Calculated properties

When SnCaTe2(0001) (#164) (another cut) is calculated with r2SCAN+rVV10 (remark: may be polar), the E_surf is 1.3 J m-2.
When VAgCs2Te4 (#70) is calculated with r2SCAN, the r2SCAN high-frequency relative permittivity is 7.32.